{"compound": "CrFeCo4Al2", "space_group": "R-3m", "method": "r2SCAN", "mean Co 2p3/2 core-level shift due to screening [eV]": -0.05}